Simulation summary

BaSrPt in Pnma, orthorhombic; r²SCAN; crystallographic density D_x 6.95 g/cm3; signed distance to the hull of all other phases (positive above) 66 meV per atom; E_coh per atom 3.82 eV per atom; D(E_F) 0.31 per eV per atom
LiNiSb2 in P-3m1, trigonal; r²SCAN; ρ_ph(300 K) along the best-conducting direction (r2SCAN) 11.36 micro-ohm cm